Task: estimate the HSE06 on r²SCAN geometries result for a Ga atom (bonded to 5 O; to 4 O without the defect; 3.61 Å from the defect) at interstitial H (charge -1; as H on metal; nearest metals In at 1.9 Å, In at 2.3 Å, In at 2.7 Å, In at 3.2 Å and Ga at 3.4 Å) in amorphous InGaO_x (In/Ga = 1/1) (remark: such values missed their lab check; a learned potential made the glass; usually not the lowest form at this charge).
Answer: C_Q (e²qQ/h) of ⁷¹Ga 23.5 MHz

Q: What does DD-RSH-CAM give for Cl on O's site in rutile GeO2 (P42/mnm)?
A: The r_min(Cl–Ge), charge state q = +1 is 2.18 Å and the distance of the Cl atom from the lattice site, charge +1 is 0.09 Å.

Q: What does PBEsol give for F_i in an m-HfO2(010) stack with Pt(111) electrodes on both sides (1.9 Å from the terminating plane of the electrode at interface 1, density per area 9.4×10¹³ cm⁻²) (remark: one site in one model; only its sign was checked against measurements)?
A: The shift of the metal/oxide barrier for electrons (positive toward higher effective work function) is 0.07 eV.

Task: estimate the detailed balance with unit sticking on rev-vdW-DF2 result for Hacac/Rh(111) (Hacac: acetylacetone (enol)) (remark: this method missed its lab check on binding energies).
Answer: log10 of the thermal desorption rate constant k_des in s⁻¹ at 200 °C 3.0, log10 of the thermal desorption rate constant k_des in s⁻¹ at 300 °C 5.9 and log10 of the thermal desorption rate constant k_des in s⁻¹ at 400 °C 7.9

Task: estimate the transition-state theory on r²SCAN+rVV10 result for the reaction [C5H7O2]* + Ru(tmm)(CO)3 → [C5H7O2]Ru(tmm)(CO)2* + CO (Ru(tmm)(CO)3 = tricarbonyl(trimethylenemethane)ruthenium) at a full inhibitor layer of acetylacetone (enol) (bound by Hacac + OH* → C5H7O2* + H2O; 3.3 per nm²), less one molecule per cell, on amorphous HfO2 with 6.7×10¹⁴ OH/cm² (at a gas pressure of 10 Pa, in a 1.19 nm² simulation cell) (remark: not checked against measurements; one patch of a glass that a learned potential made; with estimated vibrations).
Answer: EA (Arrhenius) for volatile product desorption at 250 °C 0.12 eV, log₁₀ of the Arrhenius prefactor for desorption of the gaseous reaction product, in s⁻¹, at 250 °C 13.9 and log10 k in s⁻¹ for the product desorption step at 250 °C 12.8

Q: What does r²SCAN+rVV10 give for the etch reaction ZrF4(s) + HCOOH(g) → ZrF3(HCOO)(g) + HF(g) of bulk ZrF4 (C2/c)?
A: The overall ΔE per removed atom is 2.80 eV.

Q: What does PBEsol ΔSCF on r²SCAN+rVV10 geometries give for a C atom (bonded to 2 H and 2 C) of intact adsorbed (2,4-dimethylpentadienyl)(ethylcyclopentadienyl)ruthenium on bare W(110) (coverage 0.88 per nm²) (remark: its lab check passed, but had no case like this; partly dissociated, with a bond stretched by over 18%)?
A: The binding energy Eb of the carbon 1s level with respect to the Fermi energy after calibration to one experimental line is 285.03 eV.

Q: What does optB88-vdW//rev-vdW-DF2 give for the reaction SiHN(C(CH3)(NCH3))(CH3)* → Me-amd* + SiH* on Ru/Si-terminated CsCl-type RuSi(110) (Me-amd: N,N'-dimethylacetamidinate) (remark: the same calculation in rev-vdW-DF2 missed its lab check)?
A: The activation barrier relative to the adsorbed reactant is 0.55 eV.

Task: estimate the scalar-relativistic ωB97M-V result for an isolated neutral Tc–Tc atom pair (CM-frame energies, classical scattering off the repulsive wall of the lowest electronic state found) (remark: not checked against measurements).
Answer: elastic momentum-transfer cross section Qm at 100 eV 4.35 Å², elastic momentum-transfer cross section Qm at 300 eV 2.96 Å², elastic momentum-transfer cross section Qm at 1000 eV 1.76 Å² and elastic momentum-transfer cross section Qm at 3000 eV 0.942 Å²

Task: estimate the DLPNO-CCSD(T)/CBS//B3LYP-D4 plus ωB97M-V/SMD solvation with no outer waters result for the aqueous half-reaction [Sn(C2O4)(OH)4]²⁻ + 2 H⁺ + 2 e⁻ ⇌ [Sn(C2O4)(OH)2]²⁻ + 2 H2O (ligand, in any protonation state: oxalate) (remark: the same calculation in ωB97M-V/SMD missed its lab check; the method's mean absolute error on like measurements is 0.29 V).
Answer: standard potential E° vs. SHE -0.02 V

Q: What does r2SCAN give for oxygen interstitial migration in cubic Mo (Im-3m) (at the top of the highest barrier on the 3D diffusion pathway, 4 Mo neighboring O)?
A: The energy ħω of the lower of the two O modes transverse to the diffusion path (frozen lattice) is 78 meV and the higher vibrational energy ħω of O perpendicular to the migration path (host atoms fixed) is 87 meV.

Q: What does r²SCAN-D4//ωB97X-D3(BJ) give for the gas-phase dissociative ionization e⁻ + SiPhF2 → SiPhF + F⁺ + 2 e⁻ (remark: not checked against measurements)?
A: The thermochemical reaction threshold ΔE(0 K) is 22.84 eV.

Q: What does r²SCAN-D4//PBE0-D3(BJ) give for the gas-phase reaction TiCpCl3 → TiCl3 + Cp (remark: not checked against measurements)?
A: The ΔrH(298 K) is 314.3 kJ mol⁻¹.

Task: estimate the PBE0-D3(BJ)//ωB97X-D3(BJ) result for gaseous Zr(SH)2 (name: bis(sulfanyl)zirconium) (remark: the singlet is spin-contaminated, so the true gap may differ much; a ground state's spin is unsure).
Answer: singlet–triplet electronic energy gap (ES − ET) 0.12 eV

Task: estimate the PBEsol (partly with r²SCAN force constants) + T-matrix and Boltzmann transport result for the Sc_Sn defect in cassiterite (SnO2) (defects of charge -1, no scattering by free electrons or holes, mean over crystal directions) (remark: the same calculation in r2SCAN missed its lab check on dopants that give free carriers; the defect's scattering is probably a little low).
Answer: phonon thermal conductivity at 300 K and a defect density of 1 × 10¹⁷ cm⁻³ 38.4 W/(m K), lattice thermal conductivity at 300 K for a defect concentration of 1 × 10¹⁸ cm⁻³ 38.3 W/(m K), lattice thermal conductivity κl (300 K, 1e19 defects/cm³) 37.9 W/(m K), lattice thermal conductivity at 300 K for a defect concentration of 1 × 10²⁰ cm⁻³ 34.4 W/(m K) and 300 K lattice thermal conductivity at a defect density of 1E21 cm-3 22.0 W/(m K)

Q: What does r²SCAN on HSE06 geometries give for vanadium substituting for silicon in α-quartz SiO2 (P3221) (charge -1, spin 1, about C2 symmetry, nucleus: Si with 4 O at 1.61 to 1.62 Å, 4.39 Å from the atom with the most spin, mean of 2 alike) (remark: the isotropic part lacks core polarization)?
A: The isotropic HFCC of ²⁹Si is -0.24 MHz and the ²⁹Si dipolar hyperfine coupling T (A∥ = a_iso + 2T) is -0.18 MHz.

Task: estimate the HSE06 on r²SCAN+rVV10 geometries result for polar orthorhombic (Pca21) ZrO2 with La on 3.12% of the cation sites and F on 1.56% of the anion sites (zero pressure, single Zr31LaO63F SQS realization, uniform (no nucleation or domain walls) switching through the tetragonal phase) (remark: not checked against measurements).
Answer: barrier height for polarization switching 38.0 meV per formula unit

Task: estimate the r²SCAN-D4//ωB97X-D3(BJ) result for F⁻ production by DEA to gas-phase GaFI2 with GaI2 as the neutral fragment (remark: not checked against measurements).
Answer: thermochemical reaction threshold ΔE(0 K) 1.70 eV

Q: What does HSE06 give for interstitial H in amorphous In-Ga oxide (In:Ga = 1:5) (Fermi level at the conduction band minimum, against ½H2) (remark: a learned potential made the glass; the activation energy is too high, to judge by measurements)?
A: The standard deviation across samples of the minimum formation energy plus long-range diffusion barrier, charge +1 is 0.08 eV.

Task: estimate the HSE06-D3(BJ)//r²SCAN+rVV10 result for a neutral Al atom on Ga's site in clean GaN(0001)-2×2 with Ga adatoms, strained by −3.0% in its plane (lateral cell area of 0.99 nm²) (remark: r2SCAN+rVV10 missed its lab check).
Answer: segregation energy from the fifth atomic layer to an adatom's place (negative if favourable) 2.35 eV, segregation energy from the fifth atomic layer to the top atomic layer (a site that bears an adatom) (negative if favourable) 0.62 eV, segregation energy from the fifth atomic layer to the top atomic layer (a threefold site) (negative if favourable) 0.37 eV and segregation energy from the fifth to the third atomic layer (negative if favorable) -0.08 eV

Task: estimate the PBEsol result for the band of the symmetric C-H stretch of CH3 bonded to N (4 modes per cell) at the reacting site after the step Si-H* + HfCp(NMe2)3 → Si-Hf(C5H5)(NMe2)2* + HNMe2 on hydrogen-terminated silicon (100)-(2×1) with one hydrogen atom at each end of every dimer (A_cell = 1.2 nm²) (remark: not checked against measurements; the product may have lower forms).
Answer: out-of-plane IR intensity per cell 47 km/mol

Task: estimate the r²SCAN+rVV10//rev-vdW-DF2 result for rhombohedral ScI3 (R-3) (remark: not checked against measurements; counts from a magnetic state of an element, which rev-vdW-DF2 finds nonmagnetic).
Answer: enthalpy of formation (from solid Sc and I₂ gas) -1.74 eV atom⁻¹

Task: estimate the r²SCAN+rVV10 result for a coherent epitaxial Ni film on V(100) (remark: this method missed its lab check on wetting; the slab's magnetism may be an artefact).
Answer: film growth energy per atom for ML 1 with unstrained bulk metal as the reference (negative sign = wetting) -0.36 eV, formation energy per atom of monolayer 2 relative to the unstrained bulk metal 0.12 eV, formation energy per atom of monolayer 3 relative to the unstrained bulk metal 0.12 eV, change in surface energy on adding the first monolayer, relative to the bulk metal -0.65 J/m2, binding energy per atom of the first monolayer relative to free atoms (positive = bound) 5.21 eV and E_buried − E_overlayer per film atom, for the first monolayer under the top substrate layer 0.13 eV

Task: estimate the LAK result for hexagonal InAuLu (P-62m) (at the r2SCAN equilibrium geometry).
Answer: Sharvin conductance per unit area through the (0001) plane 0.498 ×10¹⁵ S/m², Sharvin conductance per unit area through the (10-10) plane 0.145 ×10¹⁵ S/m², Sharvin conductance per unit area through the (11-20) plane 0.141 ×10¹⁵ S/m² and Sharvin conductance per unit area through the (10-11) plane 0.458 ×10¹⁵ S/m²